Computed values

Within rev-vdW-DF2//r²SCAN+rVV10, the reaction Al* + 3 HCl(g) + CO(g) → Al vacancy holding 3 H + AlCl3(CO)(g) at a top Al atom (originally bonded to 3 O) on bare alpha-Al2O3(0001) (in-plane supercell area: 1.37 nm2) (remark: not checked against measurements) is found to have an overall reaction energy, normalised to the number of atoms removed of -1.75 eV.